Simulation summary

| Crystal | Symmetry | Case | Functional | Remark | Result |
|---|---|---|---|---|---|
| MgZn4Se4Te | Imm2, orthorhombic | - | GGA-PBEsol | - | volume 24.2 Å³/atom |
| Cd8S2Te5Se | P1, triclinic | - | GGA-PBEsol | - | highest zone-centre vibration of the computed cell 263.9 cm⁻¹; energy of mixing from Cd4SSe3 and Cd4STe3 in the Pmn21 structure 2.699 meV/atom; hole mass (harmonic mean over directions) 0.201 m_e |
| wurtzite-stannite MgCu2SiSe4 | - | +2.25% [010]/[100] shear strain | GGA-PBEsol | doubtful | static dielectric constant 10.4 |
| Rb2N3I | P4/mbm, tetragonal | - | optB88-vdW | - | formation energy -0.80 eV/atom |
| K4SiGeP4 | I222, orthorhombic | under uniaxial strain of +1% in the [001] direction | r2SCAN+D3(BJ) | - | theoretical band gap 1.34 eV |
| La2Sc3P4As | Imm2 | +2.4% biaxial strain in the (010) plane, other dimensions held | HSE06 | - | theoretical band gap 0.00 eV |
| YCuMnGe2 | I-4m2 | -1.5% uniaxial strain along [110] | HSE06 | - | lowest optical phonon at the zone centre (negative if imaginary) 93.11 cm⁻¹ |
| Cs2NaRhCl6 | Fm-3m, cubic | - | WC | - | theoretical smallest direct gap 1.219 eV |